[N12] ordered In₀.₅Ga₀.₅Se₀.₂₅Te₀.₇₅ in R3m, rhombohedral, -1.2% biaxial strain in the (0001) plane (remark: doubtful): density of states within about 0.2 eV of the Fermi level = 0.350 states/eV per atom